Calculated properties

| formula | case | theory | Mn 3d weight in the excess-electron MO of the relaxed anion [%] | C 2p weight in the excess-electron MO of the relaxed anion [%] | C 2s weight in the excess-electron MO of the relaxed anion [%] | O 2p weight in the excess-electron MO of the relaxed anion [%] | I 5p weight in the excess-electron MO of the relaxed anion [%] | fraction of the relaxed anion's excess-electron orbital outside the occupied free-atom shells [%] |
|---|---|---|---|---|---|---|---|---|
| gaseous MnI(CO)3 | name: tricarbonyliodomanganese | ωB97M-V//ωB97X-D3(BJ) | 62 | 14 | 8 | 6 | 6 | 5 |